compound	space group	system	method	remark	result
GaCoF6	R-3	-	DFT-r2SCAN	doubtful: the average over energy may be far from the value at the Fermi level itself, and can even change the other way	mean density of states in a window of roughly ±0.2 eV centred on EF 0.647 states/eV per atom
rock-salt TaC	Fm-3m	-3.6% biaxial strain in the (111) plane	rVV10	-	mean density of states in a window of roughly ±0.2 eV centred on EF 0.307 states/eV per atom; average Fermi velocity 9.616 10⁵ m/s; E_strained − E_unstrained 60.79 meV per atom; average in-plane stress (σxx + σyy)/2 (tensile > 0) -24.44 GPa